Simulation summary

- AlInO3 [Cm, monoclinic]: GGA-PBEsol average distance d_avg from In to the 4 nearest atoms 2.084 Å
- AlInGa2Sb4 [Pm], 3 + 3 superlattice: GGA-PBEsol average distance d_avg from In to the 4 nearest atoms 2.789 Å, average distance d_avg from Al to the 4 nearest atoms 2.659 Å
- Al2AsGaInP2Sb [Pm, monoclinic], periodic 1/1 multilayer: GGA-PBEsol average distance d_avg from In to the 4 nearest atoms 2.597 Å, average distance d_avg from Ga to the 4 nearest atoms 2.489 Å
- AlGaInP3 [Pm, monoclinic], periodic 1/1 multilayer: GGA-PBEsol average distance d_avg from In to the 4 nearest atoms 2.512 Å, average distance d_avg from Al to the 4 nearest atoms 2.369 Å
- InGaPAs [Pm], 2 + 2 superlattice: GGA-PBE average distance d_avg from In to the 4 nearest atoms 2.600 Å, average distance d_avg from Ga to the 4 nearest atoms 2.470 Å
- AlGa2InP4 [P2221, orthorhombic], periodic 2/2 multilayer: GGA-PBE average distance d_avg from In to the 4 nearest atoms 2.542 Å